Task: estimate the DFT-r2SCAN result for Ga2CoZr6 (P-62m).
Answer: magnetization M 0.16 μB/atom

Task: estimate the r2SCAN+rVV10 result for Ga4Se (I4/m).
Answer: magnetization M 0.00 μB/atom